DFT results

crystal & space group & method & mean distance from Mo to its 4 nearest neighbours [Å] & mean distance from S to its 4 nearest neighbours [Å] \\
\hline
MoCu$_{4}$SO$_{10}$ & Cm & r²SCAN & 1.773 & 1.486 \\